YIn(AsO4)2 (I-4m2, No. 119) was studied in HSE06, where its energy of formation equals -1.9 eV/atom.
Within r²SCAN+rVV10, B8 baria is found to have an energy of formation of -2.7 eV/atom. Measurements on BaO (Fm-3m) find a formation enthalpy of -558.2 kJ/mol (298 K).
SrAs (P-6m2, No. 187) was studied in r²SCAN+rVV10, where its energy of formation equals -1.3 eV/atom.
Hg6TaTe4F9 (R3, No. 146) was studied in r²SCAN, where its energy of formation equals -1.7 eV/atom.
Within r²SCAN, Cu2O2S (I-4, No. 82) is found to have an energy of formation of -0.7 eV/atom.
SnPO3F (R3) was studied in r²SCAN, where its energy of formation equals -2.2 eV/atom.
NaCaTa2N4 (R-3m) was studied in r²SCAN+rVV10, where its energy of formation equals -1.3 eV/atom.
ZrVSb (I4/mmm, No. 139) was studied in r²SCAN, where its energy of formation equals -0.5 eV/atom.
CaY2Sb2Te3 (I4/mmm) was studied in r²SCAN, where its energy of formation equals -1.4 eV/atom.
kesterite-type Cu2ZnSiTe4 was studied in r²SCAN+rVV10, where its energy of formation equals -0.2 eV/atom.
TlSbPo2 (R-3m, No. 166) was studied in r²SCAN+rVV10, where its energy of formation equals -0.1 eV/atom.
rubidium hexafluoroplumbate(IV) (P31c, No. 159) was studied in r²SCAN, where its energy of formation equals -2.6 eV/atom.
Within r²SCAN, NaLiMoO4 (Imma) is found to have an energy of formation of -2.3 eV/atom.
NiSi2P2 (P21/c) was studied in r²SCAN+rVV10, where its energy of formation equals -0.2 eV/atom.
Cs2Na2TiTe4 (P42/mcm, No. 132) was studied in r²SCAN+rVV10, where its energy of formation equals -1.1 eV/atom.
LiCaAl4 (F-43m) was studied in r²SCAN, where its energy of formation equals -0.2 eV/atom.
Within r²SCAN+rVV10, RaAg2GeSe4 (I222) is found to have an energy of formation of -0.8 eV/atom.
Within vdW-DF3-opt2, Ta3Mo2Se2 (I4/mmm, No. 139) is found to have an energy of formation of -0.4 eV/atom.
PtAsS (P213, No. 198) was studied in r²SCAN, where its energy of formation equals -0.5 eV/atom.
Within r²SCAN, copper tetraiodomercurate (P-4m2, No. 115) is found to have an energy of formation of -0.3 eV/atom.
Within r²SCAN, Na3LuF6 (P-1) is found to have an energy of formation of -3.5 eV/atom.
Ca2MgAg3 (R-3m, No. 166) was studied in PBEsol, where its energy of formation equals -0.3 eV/atom.
Within rev-vdW-DF2, Ca2Sn2S3I2 (P-3m1, No. 164) is found to have an energy of formation of -1.3 eV/atom.
Y2Pt4CdIn (P4/mmm, No. 123) was studied in r²SCAN, where its energy of formation equals -0.9 eV/atom.